Calculated properties

Al8Sr (I4/mmm) by DFT (r2SCAN) → Re ε_r at 633 nm wavelength -32, ε_2 at 633 nm 37
Zn3Au12Ag (P4/mmm) by DFT (r2SCAN) → Re ε_r at 633 nm wavelength -13, ε_2 at 633 nm 4.5